Computed values

When *COH → *CO + *H on Al$_{3}$Ta(110) (Al-terminated) is calculated with rev-vdW-DF2 (remark: this method missed its lab check), the activation barrier from the adsorbed reactant is 0.78 eV.
When the H-elimination step cyclo[CH$_{2}$CH$_{2}$CH$_{2}$CH$_{2}$CH$_{2}$CH$_{2}$CH$_{2}$CH]* → cyclo[CH$_{2}$CH$_{2}$CH$_{2}$CH$_{2}$CH$_{2}$CH$_{2}$CHCH]* + H* on an Ir(211) slab is calculated with optB88-vdW//rev-vdW-DF2 (remark: the same calculation in rev-vdW-DF2 missed its lab check), the activation barrier from the adsorbed reactant is 0.38 eV.
We ran RPBE//rev-vdW-DF2 on the reaction Rh(EtCp)(chd)* → Rh(EtCp)* + chd* on Rh(211) (chd: 1,3-cyclohexadiene) (remark: DFT didn't follow the whole path) and found that its activation barrier from the adsorbed reactant is 0.04 eV and its energy of the transition state relative to the gas-phase reactant is -0.41 eV.
When the reaction C2* → 2 C* on Si-terminated TiSi(210) (axes b < c < a) is calculated with optB88-vdW//rev-vdW-DF2 (remark: the same calculation in rev-vdW-DF2 missed its lab check; the surface itself rearranges; only an estimate, as no saddle converged), the activation barrier from the adsorbed reactant is 1.42 eV.
We ran rev-vdW-DF2 on the reaction AlH(N(CH3)2)2* → AlH(N(CH3)2)* + N(CH3)2* on Al/Rh-terminated RhAl(110) (remark: this method missed its lab check) and found that its activation barrier from the adsorbed reactant is 0.90 eV and its energy of the transition state relative to the gas-phase reactant is -2.45 eV.
We ran r²SCAN+rVV10//rev-vdW-DF2 on the surface reaction CH$_{2}$N(CH$_{2}$)CHC* → CH$_{2}$N(CH)CHC* + H* on the Ni-terminated δ-Ni$_{2}$Si(100) surface (axes b < a < c) (remark: the same calculation in rev-vdW-DF2 missed its lab check) and found that its activation barrier from the adsorbed reactant is 0.83 eV.
When the reaction PO* → O* + P* on Mo(110) is calculated with optB88-vdW//rev-vdW-DF2 (remark: the same calculation in rev-vdW-DF2 missed its lab check), the activation barrier from the adsorbed reactant is 0.12 eV.
We ran rev-vdW-DF2 on N$_{2}$O* → N$_{2}$* + O* on Ni(111) (remark: this method missed its lab check) and found that its activation barrier from the adsorbed reactant is 0.09 eV and its energy of the transition state relative to the gas-phase reactant is -0.52 eV.
When the reaction SiH3OCH(CH2N(CH3)2)(CH3)* → dmap* + SiH3* on Ni/Si-terminated NiSi(010) (axes b < a < c) (dmap: 1-dimethylamino-2-propoxide) is calculated with rev-vdW-DF2 (remark: this method missed its lab check; the saddle has no imaginary mode on a rigid slab; the barrier may be too low, as DFT didn't follow the whole path; it probably has a faster way to split), the activation barrier from the adsorbed reactant is 0.01 eV and the energy of the transition state relative to the gas-phase reactant is -1.61 eV.
When the reaction Si(CH3)3(N(C(CH3)(NCH3))(CH3))* → Me-amd* + Si(CH3)3* on Ru(0001) (Me-amd: N,N'-dimethylacetamidinate) is calculated with optB88-vdW//rev-vdW-DF2 (remark: the same calculation in rev-vdW-DF2 missed its lab check), the activation barrier from the adsorbed reactant is 0.88 eV and the energy of the transition state relative to the gas-phase reactant is -1.17 eV.
We ran rev-vdW-DF2 on BH$_{2}$OH* → BHOH* + H* on W(110) (remark: this method missed its lab check) and found that its activation barrier from the adsorbed reactant is 0.34 eV and its energy of the transition state relative to the gas-phase reactant is -2.01 eV.
When CH$_{2}$CHCH* → CHCHCH* + H* on Cu(111) is calculated with rev-vdW-DF2 (remark: this method missed its lab check), the activation barrier from the adsorbed reactant is 1.05 eV.